First-principles data

crystal & symmetry & method & result \\
\hline
Zr₂InN MAX phase & - & LDA & average volume per atom 16.7 A^3/atom \\
Ca4Sc4Ga2O13 & I-42m & r2SCAN & CBM effective mass 0.50 m_0 \\